Simulation summary

1. PdAu3Sn4 (P2/c): r²SCAN electrons per atom (filled shells, Pd 4d) 9.3, band centre from the Fermi level (filled shells, Pd 4d) -3.28 eV, electrons per atom (filled shells, Au 5d) 9.6, band centre from the Fermi level (filled shells, Au 5d) -5.01 eV, electrons per atom (filled shells, Sn 5s) 1.7, band centre from the Fermi level (filled shells, Sn 5s) -7.08 eV
2. Sc12HfAl3 (P4/mmm): r²SCAN electrons per atom (filled shells, Sc 3d) 1.9, band centre from the Fermi level (filled shells, Sc 3d) -1.04 eV, electrons per atom (filled shells, Hf 5d) 3.2, band centre from the Fermi level (filled shells, Hf 5d) -0.91 eV, electrons per atom (filled shells, Al 3p) 2.8, band centre from the Fermi level (filled shells, Al 3p) -1.84 eV
3. KHg2SeBr8 (P-1): r²SCAN+rVV10 electrons per atom (filled shells, K 3p) 6.0, band centre from the valence band top (filled shells, K 3p) -12.46 eV, electrons per atom (filled shells, Hg 5d) 9.9, band centre from the valence band top (filled shells, Hg 5d) -6.22 eV, electrons per atom (filled shells, Se 4p) 3.4, electrons per atom (filled shells, Br 4p) 5.4
4. Ba7Mn8V2O10F23 (Cmmm): r²SCAN+U electrons per atom (filled shells, O 2p) 5.0, band centre from the Fermi level (filled shells, O 2p) -3.98 eV, electrons per atom (filled shells, F 2p) 5.7, band centre from the Fermi level (filled shells, F 2p) -5.06 eV
5. monoclinic Cu2SiS3 (Cc): r²SCAN electrons per atom (filled shells, Cu 3d) 9.8, band centre from the valence band top (filled shells, Cu 3d) -2.05 eV, electrons per atom (filled shells, Si 3p) 2.2, electrons per atom (filled shells, S 3p) 4.8, band centre from the valence band top (filled shells, S 3p) -4.74 eV
6. NbNiGa (P63/mmc): r²SCAN electrons per atom (filled shells, Nb 4d) 4.3, band centre from the Fermi level (filled shells, Nb 4d) -2.64 eV, electrons per atom (filled shells, Ni 3d) 8.8, band centre from the Fermi level (filled shells, Ni 3d) -2.23 eV, electrons per atom (filled shells, Ga 4s) 1.1, band centre from the Fermi level (filled shells, Ga 4s) -7.38 eV
7. Bi2AmO4Br (P4/mmm): r²SCAN electrons per atom (filled shells, Bi 6s) 1.7, band centre from the Fermi level (filled shells, Bi 6s) -10.07 eV, electrons per atom (filled shells, Bi 6p) 1.4, band centre from the Fermi level (filled shells, Bi 6p) -5.22 eV, electrons per atom (filled shells, Am 6d) 1.1, band centre from the Fermi level (filled shells, Am 6d) -4.80 eV
8. Rh4CuGa3 (Pmmm): r²SCAN electrons per atom (filled shells, Ga 4p) 2.1, band centre from the Fermi level (filled shells, Ga 4p) -4.35 eV
9. La3AgZn8 (R3m): r²SCAN electrons per atom (filled shells, La 5d) 3.0, band centre from the Fermi level (filled shells, La 5d) -2.02 eV, electrons per atom (filled shells, La 4f) 0.2, band centre from the Fermi level (filled shells, La 4f) -1.30 eV, electrons per atom (filled shells, Ag 4d) 9.8, band centre from the Fermi level (filled shells, Ag 4d) -4.81 eV
10. V2O3(OH) (Pm): r²SCAN+U electrons per atom (filled shells, V 3d) 3.0, band centre from the valence band top (filled shells, V 3d) -3.08 eV, electrons per atom (filled shells, O 2p) 4.9, band centre from the valence band top (filled shells, O 2p) -4.54 eV, electrons per atom (filled shells, H 1s) 0.3, band centre from the valence band top (filled shells, H 1s) -7.99 eV
11. C12H12FeO6 (P21/c): r²SCAN+rVV10 electrons per atom (filled shells, O 2p) 4.8, band centre from the valence band top (filled shells, O 2p) -6.04 eV
12. ZrTi2Nb (P4/mmm): r²SCAN electrons per atom (filled shells, Zr 4d) 3.2, band centre from the Fermi level (filled shells, Zr 4d) -1.36 eV, electrons per atom (filled shells, Ti 3d) 2.8, band centre from the Fermi level (filled shells, Ti 3d) -1.16 eV, electrons per atom (filled shells, Nb 4d) 4.5, band centre from the Fermi level (filled shells, Nb 4d) -1.54 eV